Computed values

| crystal | symmetry | theory | remark | result |
|---|---|---|---|---|
| rocksalt PbPo | - | r2SCAN with spin–orbit coupling | The undoped crystal's own electrons and holes change the coefficient by 10 μV/K or more up to 10¹⁹ per cm³ at 300 K, up to 10²⁰ at 600 K and up to 10²⁰ at 900 K, and the second set's often at heavier doping and lower temperature too. Those values hang on the overlap, and on giving electrons and holes the same relaxation time. r2SCAN can close a real gap. HSE06 gives these bands no gap | undoped Seebeck coefficient with scattering by density of states (300 K) 13 μV/K; undoped Seebeck coefficient with scattering by density of states (600 K) -7 μV/K; undoped Seebeck coefficient with scattering by density of states (900 K) -15 μV/K |
| ZrCoBi | F-43m | r2SCAN with spin–orbit coupling | The undoped crystal's own electrons and holes change the coefficient by 10 μV/K or more up to 10¹⁹ per cm³ at 900 K, and the second set's often at heavier doping and lower temperature too. Those values hang on the gap, and on giving electrons and holes the same relaxation time. HSE06 gives these bands a gap of 1.24 eV | undoped Seebeck coefficient with scattering by density of states (600 K) -208 μV/K; undoped Seebeck coefficient with scattering by density of states (900 K) -306 μV/K |
| AgCd2GaO4 | No. 121 | r2SCAN with spin–orbit coupling | The undoped crystal's own electrons and holes change the coefficient by 10 μV/K or more up to 10²⁰ per cm³ at 300 K, up to 10²¹ at 600 K and up to 10²¹ at 900 K, and the second set's often at heavier doping and lower temperature too. Those values, of which some even have their sign reversed, hang on the overlap, and on giving electrons and holes the same relaxation time. r2SCAN can close a real gap. HSE06 gives these bands a gap of 1.07 eV | undoped Seebeck coefficient with scattering by density of states (300 K) -39 μV/K; undoped Seebeck coefficient with scattering by density of states (600 K) -37 μV/K; undoped Seebeck coefficient with scattering by density of states (900 K) -38 μV/K |
| Mg4CdTe5 | P3m1 | r2SCAN with spin–orbit coupling | - | undoped Seebeck coefficient with scattering by density of states (900 K) -988 μV/K |